{"compound": "α-cristobalite SiO2(101) surface with 4.9 single silanols/nm²", "system": "etch step (*O)SiF3 + HBr(g) → *OH + SiBrF3(g) (HBr breaking the last Si-O back bond; once the site has reacted with 2 HF), 1.63 nm² slab model", "method": "HSE06-D3(BJ)//r2SCAN+rVV10 with a CCSD(T) cluster correction", "remark": "r2SCAN+rVV10 missed its lab check on barriers; a higher saddle may lie on the way; the saddle covers only a later part of the step", "activation barrier (from the start of the path) [eV]": 1.36, "transition-state energy (relative to the separated reactants) [eV]": 1.17, "overall barrier (largest rise from any state to a later one, desorption included) [eV]": 1.36}
{"compound": "bare Ru(0001)", "system": "band of the B-Cl stretch of Cl bonded to B and Ru (mixed with the Ru-B stretch of B bonded to two Cl and three Ru; one mode per cell) at the reacting site after the step BCl3 → BCl2* + Cl*, 1.0 nm² cell", "method": "PBEsol", "remark": "not checked against measurements; the product may have lower forms", "infrared intensity (per cell, field normal to the surface) [km/mol]": 26}
{"compound": "amorphous AlOF", "system": "reaction Al* + 3 F* + 3 HNMe2(g) → Al vacancy + Al(NMe2)3(g) + 3 HF(g) at a top Al atom (originally bonded to 4 F and 2 O), in a rebuilt form of the surface, 1.39 nm² cell", "method": "r2SCAN+rVV10", "remark": "this method missed its lab check on which materials etch; one site of one small amorphous model", "overall reaction energy per atom removed [eV]": 8.76}
{"compound": "gaseous CaO⁺", "system": "doublet, cation of: calcium monoxide", "method": "ωB97X-D3(BJ)", "Hirshfeld charge on the Ca atom [e]": 1.36, "Hirshfeld charge on the O atom [e]": -0.36, "Hirshfeld spin population on the Ca atom": 0.05, "Hirshfeld spin population on the O atom": 0.95}
{"compound": "β-Si3N4", "space_group": "P63/m", "system": "Ti_{Si}, charge -2, spin 1, about Cs symmetry, nucleus: Ti with 5 N at 1.96 to 2.67 Å, part of the defect and with the most spin", "method": "HSE06", "remark": "transition-metal guests' couplings missed their lab check; much of the isotropic part may be the PAW potential's error; the orbital term is left out, and may be large", "isotropic ⁴⁷Ti hyperfine coupling a [MHz]": 30.3}
{"compound": "bare Rh(111)", "system": "ordered monolayer of the thiol C12H26S (R-SH → RS* + ½ H2, R = dodecyl), 4.6 molecules per nm², 2 per cell", "method": "rev-vdW-DF2", "remark": "this kind of calculation missed its lab check; such tilts were far too large", "mean tilt of the tails from the surface normal [degrees]": 37}
{"compound": "one As atom filling a single Al vacancy 2.1 Å beneath the Al/Ru-terminated (110) facet of RuAl", "method": "r2SCAN+rVV10 on rescaled rev-vdW-DF2 geometries", "remark": "the same calculation in rev-vdW-DF2 missed its lab check on pure metals; the slab may have a lower magnetic state", "substitution energy (As taken from gaseous AsH3 minus 3/2 H2, Al returned to solid Al) [eV]": 0.01, "segregation energy (from the like site 4.2 Å deep, negative if this site is favored) [eV]": 0.07}
{"compound": "sulfur–niobium neutral-atom pair in isolation", "system": "lowest potential curve found, separated-atom asymptote set to zero", "method": "scalar-relativistic ωB97M-V", "remark": "not checked against measurements", "interaction energy (1.8 Å apart) [eV]": -3.029, "interaction energy (2 Å apart) [eV]": -5.012}